## an In vacancy near the interface of HfO2 on In-terminated InAs(001), 6.7 Å into the InAs from interface 2, the lower cation-terminated (001) face of InAs against HfO2, at a site bonded to 4 As
HISS results
remark: one site in one model; shallow levels aren't counted; the defect moves or rebonds away from this site
stable charge with the Fermi level at the VBM of InAs: 3 e
stable charge with the Fermi level at the CBM of InAs: 1 e